Simulation summary

tetragonal ZnLa2BaO5 [I4/mcm] / r2SCAN meta-GGA / ΔEf: -3.07 eV per atom
orthorhombic WTeSe [Pnma] / r2SCAN meta-GGA / ΔEf: -0.33 eV per atom
monoclinic TiZrBa2S6 [P2_1], without spin polarization / r2SCAN+rVV10 / ΔEf: -2.05 eV per atom
LaZnPO [P4/nmm] / r2SCAN meta-GGA / ΔEf: -2.09 eV per atom
trigonal Bi2Mn2Ca [P-3m1] / r2SCAN+rVV10 / ΔEf: -0.41 eV per atom
Zr3GeO7 [R3m] / r2SCAN meta-GGA / ΔEf: -3.17 eV per atom
cubic PtIr6Rh [Fm-3m] / r2SCAN meta-GGA / ΔEf: 0.05 eV per atom
monoclinic SnSO4 (stannous sulfate) [P2_1/m] / r2SCAN meta-GGA / ΔEf: -1.46 eV per atom [measured: SnSO4 (Pnma): formation enthalpy = -887 kJ/mol]
tetragonal Sn5Li2 [P4/mbm] / r2SCAN meta-GGA / ΔEf: -0.15 eV per atom
rhombohedral TlHg2Au3Pd [R-3m] / DFT (PBE) / ΔEf: 0.01 eV per atom
tetragonal HgHf [P4/nmm] / r2SCAN meta-GGA / ΔEf: -0.08 eV per atom
tetragonal Th2SbN2 [I4/mmm] / DFT (PBE) / ΔEf: -1.52 eV per atom
tetragonal GaTi5Sb2 [I4/mcm] / r2SCAN meta-GGA / ΔEf: -0.61 eV per atom
ThB6 [Pm-3m] / r2SCAN meta-GGA / ΔEf: -0.53 eV per atom [measured: formation enthalpy = -66 kcal/mol (cubic, D2_1 type, 298 K)]
hexagonal TiMgB4 [P6/mmm] / r2SCAN meta-GGA / ΔEf: -0.64 eV per atom
NaMoO3F [C2/m] / HSE06 hybrid DFT / ΔEf: -2.22 eV per atom